First-principles data

When the Y–Cu complex (Y<sub>Hf</sub>–Cu<sub>i</sub>) in m-hafnium(IV) oxide (charge -1, spin 1/2, about C1 symmetry, nucleus: Y with 7 O at 2.17 to 2.33 Å, part of the defect, 3.39 Å from the atom with the most spin) is calculated with r²SCAN on HSE06 geometries (remark: hardly checked against measurements for such a metal; this charge is never the stable one; the isotropic part lacks core polarization), the A<sub>iso</sub>(⁸⁹Y) is 0.00 MHz and the anisotropic ⁸⁹Y hyperfine parameter b (A∥ = a + 2b) is -0.06 MHz.
We ran DD-PBE0 on HSE06 geometries on the Si–Zr complex (Si<sub>Y</sub>–Zr<sub>Y</sub>) in C-type yttrium sesquioxide (charge +1, spin 1/2, on the Y site with 6 O at a mean 2.28 Å and the Y site with 6 O at a mean 2.28 Å, about C1 symmetry, nucleus: Y with 6 O at 2.21 to 2.66 Å, 3.98 Å from the atom with the most spin) (remark: hardly checked against measurements for such a metal; this charge is never the stable one; the isotropic part lacks core polarization) and found that its A<sub>iso</sub>(⁸⁹Y) is -33.3 MHz and its anisotropic ⁸⁹Y hyperfine parameter b (A∥ = a + 2b) is -3.12 MHz.